With HSE06 ΔSCF on r2SCAN+rVV10 geometries, we obtain for a surface As atom (bonded to H, 2 Ga and In; 0.6 Å below the adsorbate-free surface's top heavy atom) beside reacted HBr (split into Br (on In) and H (on As)) on bare (110) face of In0.5Ga0.5As (surface concentration Γ = 0.69 nm⁻²) (remark: its lab check passed, but had no case like this; the alloy is an ordered stand-in; its calibration, in a metal, may not carry over; other products may be lower) an As 3d5/2 core ionization energy (relative to the vacuum level of the surface with no adsorbate, calibrated using one experimental peak) of 46.26 eV.
With PBEsol ΔSCF on r2SCAN+rVV10 geometries, we obtain for a surface As atom (bonded to 3 Ga, and to W of the adsorbate; 0.2 Å below the adsorbate-free surface's top heavy atom) beside intact adsorbed WF6 on bare GaAs(110) (coverage 0.74 per nm²) (remark: its lab check passed, but had no case like this; its calibration, in a metal, may not carry over) an As 3d5/2 core ionization energy (relative to the vacuum level of the surface with no adsorbate, calibrated using one experimental peak) of 45.95 eV.
Calculations on an As atom (bonded to 3 C, and to Cu of the surface) of intact adsorbed AsMe3 on pristine copper (111) substrate (surface concentration Γ = 1.14 nm⁻²) with PBEsol ΔSCF on r2SCAN+rVV10 geometries (remark: its lab check passed, but had no case like this; its calibration, in a metal, may not carry over) yield an As 3d5/2 binding energy (referenced to the Fermi level, calibrated to one measured line) of 42.40 eV.
With PBEsol ΔSCF on r2SCAN+rVV10 geometries, we obtain for an As atom (in AsH2; bonded to 2 H, and to 2 Al of the surface) of reacted AsH3 (split into AsH2 (on Al) and H (on N)) on bare (10-10) face of AlN (surface concentration Γ = 1.08 nm⁻²) (remark: its lab check passed, but had no case like this; its calibration, in a metal, may not carry over; other products may be lower) an As 3d5/2 core ionization energy (relative to the vacuum level of the surface with no adsorbate, calibrated using one experimental peak) of 46.59 eV.